Simulation summary

When cubic AcRhTe (actinium rhodium telluride) (P213) is calculated with r2SCAN, the volume per atom is 27.5 Å³ per atom.

We ran HSE06 on tetragonal BLiS2 (I-42d) and found that its computed energy band gap is 3.38 eV.